First-principles data

At the DFT (PBEsol) level, Be2 Mg3 Se2 Te3 in R3m (-2% biaxial strain in the (0001) plane) shows an electron effective mass m* of 0.21 mₑ.
At the r2SCAN-L level, Mg1 Se4 Sn2 Sr1 in Cmmm (+1.5% biaxial strain in the (100) plane) shows a calculated energy band gap of 0.00 eV.
According to N12, Cd5Ir6Al in Immm has a volume of 16.0 Å3/atom.
According to PET-MAD-S 1.6+D3(BJ) (machine-learned potential), silver aluminum ditelluride in I-42d (+1.5% biaxial strain in the (100) plane) has an energy difference ΔE with respect to the unstrained lattice of 1.835 meV/atom and an avg. in-plane stress (+ = tension) of 0.658 GPa.